Calculations on ErPdBi in F-43m with vdW-DF-cx yield a cell volume per atom of 23.9 Å³ per atom.